First-principles data

## wurtzite GaN (P63mc), interstitial W, charge +1, spin 1/2, about Cs symmetry, nucleus: Ga with 4 N at 1.93 to 1.96 Å, 4.01 Å from the atom with the most spin, mean of 2 alike
r²SCAN on HSE06 geometries results
remark: the sign means little, as η is near 1
⁶⁹Ga quadrupolar coupling constant C$_Q$: 8.88 MHz